Calculated properties

crystal, space group, method, remark, result
palladium diselenide (PdSe2), Pbcn, r²SCAN, -, "ε″ (interband, 3 eV) 8.4; ε″ (interband, 5 eV) 4.9"
V-W-Cr compound V2WCr, Immm, r²SCAN, -, small-sphere absorption in water over the 400–700 nm range 9.7 μm²/μm³; small-sphere absorption in water over the 700–1350 nm range 4.4 μm²/μm³
La2AuAs2O, C2/m, r²SCAN, -, EFG V_zz (O) 0.57 ×10²¹ V/m²; quadrupole asymmetry parameter for oxygen 0.80; O NQCC (absolute value) 0.352 MHz; highest O NQR frequency 0.096 MHz
Sr4YSe5 (strontium yttrium selenide), I4/m, r2SCAN+rVV10, "metallic, and in good metals electrons carry most of the heat", ratio of bulk to shear moduli (K/G) 1.55; longitudinal speed of sound 4.53 km/s; transverse acoustic velocity 2.67 km/s; average acoustic velocity 2.96 km/s; T_Debye 288 K; lower limit of lattice thermal conductivity 0.59 W/m·K
LaPt3Si2 (lanthanum platinum silicide), C2/m, r²SCAN, -, reflectance at 450 nm 40 %; reflectance at 550 nm 52 %; reflectance at 633 nm 56 %; reflectance at 650 nm 57 %
BaCuPuSe3, Cmcm, r2SCAN+rVV10, -, EFG V_zz (Ba) 2.31 ×10²¹ V/m²; quadrupole asymmetry parameter for barium 0.34; Ba NQCC (absolute value) 13.2 MHz; highest Ba NQR frequency 6.71 MHz; EFG V_zz (Cu) -1.29 ×10²¹ V/m²; quadrupole asymmetry parameter for copper 0.55
Au4Sb2Te3, C2/m, r2SCAN+rVV10, -, average volume per atom 24.1 Å³/atom
YSc3Al8, R3m, r²SCAN, -, ρ × λ (worst axis) 17.1 ×10⁻¹⁶ Ω m²
Tl2CaPbO6 (thallium calcium lead oxide), R3, r²SCAN, -, mean atoms-in-molecules (AIM) basin volume for Tl 16.8 Å³; mean atoms-in-molecules (AIM) basin volume for Ca 11.8 Å³; mean atoms-in-molecules (AIM) basin volume for Pb 14.3 Å³; mean atoms-in-molecules (AIM) basin volume for O 14.1 Å³
oxovanadium(IV) hydroxide (VO(OH)2), C2/c, r2SCAN+U+rVV10, -, number of electrons in occupied 3d states per V atom 3.0; occupied V 3d band center relative to the valence band maximum -3.10 eV; number of electrons in occupied 2p states per O atom 4.9; occupied O 2p band center relative to the valence band maximum -4.08 eV; number of electrons in occupied 1s states per H atom 0.3; occupied H 1s band center relative to the valence band maximum -7.28 eV
KNaCmTaO5, P4/nmm, r²SCAN, -, absolute local spin moment on curium including SOC 6.34 μ_B
Sr-Mg-Ir compound SrMg9Ir2, I41/amd, r²SCAN, -, average volume per atom 21.5 Å³/atom